Calculated properties

Sc4GeSe3 [P2/c], -3% biaxial strain in the (001) plane by PET-MAD-S 1.6 (machine-learned potential) => E<sub>strain</sub> 16.47 meV atom⁻¹, mean in-plane stress (negative in compression) -4.224 GPa
MnFe3B4 [Pmm2] by PBEsol => magnetic moment per atom 0.64 μB/atom
ordered MoS<sub>0.5</sub>Se<sub>0.5</sub>Te [P3m1] by rVV10 => average volume per atom 23.0 Å3/atom
Mn<sub>4</sub>WHf [F-43m], +4.5% uniaxial strain along [111] by r2SCAN (remark: doubtful: the average over energy may be far from the value at the Fermi level itself, and can even change the other way) => density of states within about 0.2 eV of the Fermi energy 1.469 states/eV per atom
In<sub>3</sub>MnSr [Pm-3m] by PBE0-1/3 => magnetic moment per atom 0.00 μB/atom
GaBN<sub>2</sub> [P3m1] by HSE06 => computed lowest direct band-gap energy E<sub>dir</sub> 4.745 eV
C<sub>2</sub>H<sub>6</sub>Hg [P2<sub>1</sub>/c], at 1 GPa by r²SCAN+D3(BJ) (remark: doubtful) => electron band mass 1.27 m_e
Ga5B2P4Sb3 [R3m] by MACE-MPA-0 (machine-learned potential) => ΔE<sub>f</sub> -0.10 eV/atom
HfZr2Ni4Ge4 [Immm], -1% uniaxial strain along [100] by PBEsol+DMFT => computed E<sub>g</sub> 0.00 eV
YLaO<sub>2</sub>Te [I4mm], -0.8% biaxial strain in the (001) plane by PBEsol => average volume per atom 19.9 Å3/atom
Co<sub>2</sub>MgF<sub>6</sub> [P-31m] by CHGNet 0.3.0 (machine-learned potential) (remark: doubtful: it relaxed to a cell whose proportions differ from the given one's by over 8%) => C<sub>44</sub> 26.13 GPa, polycrystalline Poisson's ratio ν (Hill average) 0.346, longitudinal wave speed c<sub>L</sub> in a polycrystal 4.635 km/s, polycrystalline shear wave velocity 2.250 km/s, θ<sub>D</sub> from the mean sound velocity 331.5 K
In<sub>3</sub>AuCa [I4mm] by LAK (remark: doubtful: it includes the strain energy of another functional's geometry) => ΔE<sub>f</sub> -0.41 eV/atom